Nb2TaZr2N5 (space group No. 44); r2SCAN meta-GGA; average volume per atom 11.2 Å^3/atom
FeMnB2 (space group No. 26); DFT (PBEsol); average volume per atom 8.0 Å^3/atom